When rhombohedral InGaCuO4 in R3m is calculated with revPBE (remark: doubtful: it includes the strain energy of another functional's geometry), the formation energy from the elements is -1.15 eV/atom.